crystal  theory  remark  energy of the defect at the boundary minus that of the same defect in bulk RhAl [eV]
grain-boundary diffusion of Al vacancies along the Σ3 (112)[1$\bar{1}$0] symmetric tilt boundary of CsCl-type RhAl  r²SCAN  not checked against measurements  0.20